Simulation summary

| Crystal | Space group | Functional | Plasma energy ħω_p [eV] | Fermi velocity v_F (rms) [×10⁵ m/s] | ρ_0λ product [×10⁻¹⁶ Ω m²] | Plasma frequency along the direction where it is lowest [eV] | Maximum plasma frequency [eV] | Figure of merit ρλ along the optimal transport axis [×10⁻¹⁶ Ω m²] |
|---|---|---|---|---|---|---|---|---|
| BaIr3Ge2 | P6/mmm | DFT (r2SCAN) | 5.03 | 7.47 | 16.1 | 2.87 | 7.71 | 7.60 |
| Y6GeS5 | C2/m | DFT (r2SCAN) | 5.01 | 7.55 | 15.4 | 4.89 | 5.18 | 14.7 |
| Nb14RhIr | Cmmm, orthorhombic | DFT (r2SCAN) | 5.62 | 5.04 | 8.69 | 4.96 | 6.46 | 6.79 |
| Cu5Ge | C2/m, monoclinic | DFT (r2SCAN) | 7.54 | 9.55 | 8.51 | 6.92 | 7.96 | 7.97 |
| CeMnIrSi2 | I-4m2, tetragonal | DFT (r2SCAN) | 1.78 | 1.75 | 29.8 | 1.70 | 1.94 | 28.8 |
| LaZn2Ga2 | I4/mmm | DFT (r2SCAN) | 5.06 | 8.55 | 17.1 | 4.85 | 5.15 | 16.6 |
| AgCuSn2S4 | Fmm2, orthorhombic | DFT (r2SCAN) | 2.88 | 7.49 | 49.2 | 0.96 | 4.75 | 19.1 |
| SrNi3As2 | C2/m, monoclinic | DFT (r2SCAN) | 2.85 | 2.57 | 17.4 | 2.11 | 3.65 | 12.2 |
| Y10Ge3Te3 | P-62m, hexagonal | DFT (r2SCAN) | 2.24 | 3.00 | 34.7 | 1.94 | 2.75 | 26.3 |
| BaPdPtIn5 | Imm2, orthorhombic | DFT (r2SCAN) | 4.37 | 8.17 | 22.3 | 3.70 | 5.01 | 17.2 |
| MnFeTe4 | P2/m, monoclinic | r2SCAN+rVV10 | 4.12 | 6.00 | 19.0 | 4.01 | 4.24 | 18.3 |
| Ta4CS5 | C2/m, monoclinic | DFT (r2SCAN) | 2.90 | 5.94 | 36.7 | 0.64 | 4.79 | 14.2 |